First-principles data

An O atom (bonded to 2 In and 1 Ga; 3.88 Å from the defect) at an O vacancy (charge 0; the missing O was bonded to 3 In and 1 Ga; nearest metals In at 1.7 Å, In at 2.2 Å, Ga at 2.2 Å, In at 2.3 Å and Ga at 3.5 Å) in amorphous InGaZnO₄ was studied in r2SCAN meta-GGA (remark: such values missed their lab check; a learned potential made the glass; it may ionize in a larger cell), where its electric quadrupole coupling constant C_Q of the O-17 nucleus equals 4.83 MHz and its asymmetry ηQ of the quadrupole coupling tensor equals 0.18.